## tetragonal (P42/nmc) phase of ZrO2 with cation-site Sc on 6.25% of cation sites and anion-site F on 3.12% of anion sites, σ = 0, single SQS configuration, Zr30Sc2O62F2
HSE06 on r2SCAN+rVV10 geometries results
remark: not checked against measurements
calculated band gap (counting any defect levels): 5.7 eV

## wurtzite AlN with Mg on 25% of the cation sites and Ta on 12.5% of the cation sites, (0001) film at -3% biaxial strain, one quasi-random Al30Mg12Ta6N48 cell
HSE06 on r2SCAN+rVV10 geometries results
remark: this method missed its lab check
calculated band gap (counting any defect levels): 2.5 eV